Q: What does r²SCAN give for the rhombohedral Ag4CuS2(0001) surface in No. 166 (14.2 Å thick layer)?
A: The WF is 4.6 eV.

Task: estimate the r2SCAN+SOC result for the (001) surface of Ti2Te in I4/mmm (13.1 Å film) (remark: doubtful: it includes the strain energy of another functional's geometry).
Answer: surface energy γ 2.4 J m⁻²

Q: What does PBEsol give for chalcopyrite beryllium silicon nitride (remark: doubtful)?
A: The hole effective mass (harmonic mean over directions) is 0.677 m0.

Task: estimate the HSE06 result for DyAsO4 in I41/amd (remark: doubtful).
Answer: calculated E_gap 5.2 eV

Q: What does HSEsol give for monoclinic Hf2PtNiGe2 in No. 8?
A: The calculated E_gap is 1.0 eV.

Task: estimate the AM05 result for a neutral vacancy on the La sublattice (VLa) in tetragonal BaCaLa in No. 129 (pure-element reservoirs, 24-atom supercell) (remark: doubtful: it includes the strain energy of another functional's geometry).
Answer: E_form 2.7 eV

Q: What does PET-OMat-S (machine-learned potential) give for monoclinic FePt2Ni6 in No. 12?
A: The V/N is 12 Å3/atom.

Q: What does r²SCAN give for a substitutional Ti impurity at the Sc site (TiSc) in hexagonal scandium monoarsenide (ScAs) in No. 194 (1/16 substitution)?
A: The D(E) averaged from about 0.4 eV below to about 0.4 eV above EF is 0.238 states/eV per atom.

Task: estimate the PBEsol+D3(BJ) result for a substitutional Ga impurity at the Sn site (GaSn) (next to 5 S and 1 Te) in monoclinic ordered SnS1.5Se0.25Te0.25 in No. 8 (1/8 substitution) (remark: doubtful: it includes the strain energy of another functional's geometry).
Answer: ΔE_sub 0.5 eV

Task: estimate the PET-MAD-S 1.6 (machine-learned potential) result for the tetragonal ScZr4N4(001) surface in No. 87 (9.1 Å thick layer).
Answer: surface energy γ 1.7 J m⁻²

Q: What does LDA give for tetragonal NiGe4 in No. 125 (remark: doubtful: it includes the strain energy of another functional's geometry)?
A: The formation energy from the elements is -0.1 eV/atom.

Task: estimate the PBEsol result for monoclinic ordered Hf0.5Ti1.5N2Se in No. 8.
Answer: formation energy from the elements -1.5 eV/atom

Q: What does PBEsol give for a (100) film of Y2Zn2Al (roughly 10 angstroms thick, using the ordered phase's crystallographic axes, outermost yttrium atoms replaced by gadolinium)?
A: The mean nearest-neighbour distance is 2.722 Å, the out-of-plane distance between the outermost atoms is 9.060 Å and the first-neighbor distance from a substitutional site to the film's host atoms is 2.955 Å.

Q: What does MS-PBEl give for a substitutional O impurity at the N site (ON) in orthorhombic Zr4PN2 in No. 63 (1/8 substitution)?
A: The D(E) averaged from about 0.4 eV below to about 0.4 eV above EF is 0.453 states/eV per atom.

Task: estimate the BEEF-vdW result for a substitutional Cd impurity at the Zn site (CdZn) in defect chalcopyrite zinc selenogallate in No. 82 (1/5 substitution) (remark: doubtful: it includes the strain energy of another functional's geometry).
Answer: ΔE_sub 0.3 eV

Q: What does r²SCAN give for RuAsS in P21?
A: The formation energy from the elements is -0.6 eV/atom.